Crystal & Space group & System & Theory & Remark & Result \\
\hline
orthorhombic CaCd₂ & Imma & r2SCAN-relaxed structure, a < b < c & LAK + Boltzmann transport with a constant mean free path & the same calculation in r2SCAN missed its lab check & apparent carrier density from the size of the mean Hall coefficient at 295 K 50.0 ×10²² cm⁻³; Hall mobility at 295 K per nm of mean free path 0.0844 cm²/(V s) \\
gas-phase reaction [Lu(OEt)3]2 → 2 Lu(OEt)3 & - & - & ωB97M-V//PBE0-D3(BJ) & not checked against measurements & dissociation enthalpy at 298 K 302.2 kJ/mol; Gibbs energy of reaction at 298 K and 1 bar 221 kJ/mol; Gibbs energy of reaction at 500 K and 1 bar 163 kJ/mol; Gibbs energy of reaction at 700 K and 1 bar 106 kJ/mol \\
t-BaTiO₃(001) (space group P4mm) between Ir-terminated IrAl(001) electrodes in short circuit & - & 16 cation planes thick, ending in TiO2 below and BaO above, CsCl-type IrAl strained to fit the film, abrupt single-domain model & LDA on r2SCAN+rVV10 geometries & not checked against measurements; the electrode is strained by up to 6.2%; a band edge may be pinned at the Fermi level; carriers spilled into the film in r2SCAN+rVV10, so barriers and fields reflect a pinned band edge, not the interface; such voltages were far off in lab checks, mostly with the wrong sign & built-in voltage (top electron barrier minus bottom, at zero displacement field) 0.10 V \\
Cr(CO)6 adsorbed on bare NiSi(010), in the setting Pnma, whose b is the shortest axis & - & coverage 0.89 per nm², intact & r2SCAN+rVV10 & the thin slab distorts; the surface is metastable, as it has a lower form; at best metastable, as a reacted form is lower in r2SCAN+rVV10 & deformation energy of the surface 0.41 eV; deformation energy of the adsorbate 3.52 eV; interaction energy of the deformed adsorbate and surface -4.97 eV; nonlocal dispersion term of the adsorption energy -0.67 eV \\